First-principles data

| crystal | space group | case | method | result |
|---|---|---|---|---|
| Cd3S2Te | P3m1 | V_Te^{×} defect, -3% biaxial strain in the (0001) plane of the ordered structure, 24-atom supercell | DFT-LDA | mean outward NN displacement Δr around the defect -0.325 angstrom; displacement d_max of the most displaced host atom 0.649 angstrom |
| SnSi3 | P2/m | - | r2SCAN meta-GGA | lattice parameter a 5.720 angstrom; b 4.039 angstrom; c-axis lattice parameter 8.068 angstrom; conventional-cell β 90.24 ° |